DFT results

An interstitial cobalt atom (Co_i) in barium pentatitanate (#14) was studied in r2SCAN, against HSE06's band edges, where its deepest defect energy level (above the VBM or below the CBM, whichever is closer) equals 1.87 eV.
Within DFT (r2SCAN), 3R-YCuO2 is found to have a formation enthalpy of -2.60 eV per atom.
CdZn7O8 (#156) was studied in DFT (r2SCAN), where its G-modulus equals 37 GPa and its Young modulus equals 102 GPa.
Within DFT (r2SCAN), InGaO2 (#166) is found to have a magnetic moment of 0.00 μB per atom.
Within r2SCAN+rVV10, against HSE06's band edges, Na on Cd's site in Cd4SeS3 (Pmn21) is found to have a deepest defect energy level (above the VBM or below the CBM, whichever is closer) of 0.39 eV and an E_A − E_V of the dopant of 0.39 eV.
Within DFT (r2SCAN), ScNiC2(111) (#129) (ISPIN = 1) is found to have a surface formation energy of 1.36 J/m^2.
Within r2SCAN+rVV10, Sc5Se4 (#87) is found to have a G-modulus of 26 GPa and a Young modulus of 68 GPa.
Within r2SCAN+rVV10, TlSrCl3 (#63) is found to have a degree of elongation of the equilibrium particle shape of 1.2, a flatness of the equilibrium crystal habit of 1.385, a dominant facet family's share of the equilibrium crystal shape (ECS) area of 29 %, an area-averaged γ of the equilibrium crystal shape (ECS) of 0.31 J/m^2, a formation energy E_f of 5 nm NPs of -2.131 eV per atom and a sphericity of the equilibrium crystal shape of 0.89.
Within DFT (r2SCAN), Mn3Al9Ge (#194) is found to have a formation enthalpy of -0.17 eV per atom.
Ca2Al3Si(10-17) (#166) was studied in DFT (r2SCAN), where its workfunction equals 3.21 eV.
ZnInAsTe (#31) was studied in the study of doping limits (r2SCAN+rVV10, against HSE06's band edges), where its Fermi-level limit for hole doping, measured upward from the top of the valence band equals 0.04 eV, its n-type doping limit (E_CBM − E_F) equals 0.10 eV and its lesser of the p-type doping limit above E_V and the n-type doping limit below E_C equals 0.04 eV.
Al32AsN31(110) (#215) was studied in DFT (r2SCAN), where its surface formation energy equals 2.17 J/m^2.
A neutral O vacancy in hexagonal YGaO3 (P63cm) was studied in hybrid DFT (HSE06), where its energy to create a vacancy of the most electronegative constituent equals 4.61 eV and its change in total supercell magnetisation on introducing a vacancy equals 0.00 μ_B.
Within r2SCAN+rVV10, Ta3Te4Se2 (C2/m) is found to have a layer exfoliation energy of 25.91 meV/Å^2.
Within DFT (r2SCAN), Mg8Sn (#63) is found to have an average volume per atom of 22.6 Å3/atom.
Mn2Ni(103) (#139) was studied in DFT (r2SCAN), where its workfunction equals 4.39 eV.
NaAu2Zn3(10-10) (#191) was studied in DFT (r2SCAN), where its adsorption energy of intact CH4 (r²SCAN) equals -0.09 eV.
hexagonal sodium phosphide (#194) was studied in r2SCAN+rVV10, where its magnetic moment equals 0.00 μB per atom.
Within DFT (r2SCAN), NbW7 (#229) is found to have a magnetic moment of 0.00 μB per atom.
Within r2SCAN+rVV10, HfTi3O8(11-2) (#2) is found to have a surface formation energy of 1.33 J/m^2.
Within DFT (r2SCAN), interstitial N in PtB (R-3m) is found to have an excess volume of the cell with one added N atom over the pristine cell of 13.7 Å3 and a ΔM_tot of the cell on adding one N atom of 0.00 μ_B.
Within DFT (r2SCAN), CuMo17N36 (#160) is found to have a bulk modulus K of 329 GPa.
ilmenite-type zinc metatitanate(10-14) (#148) (against: GaAs) was studied in HSE06, as a correction to r2SCAN, where its ionisation potential at the HSE06 level equals 8.35 eV and its electron affinity (EA) from the HSE06 hybrid functional equals 3.57 eV.
Within DFT (r2SCAN), Dy3TaO7 (#20) is found to have a formation enthalpy of -3.74 eV per atom.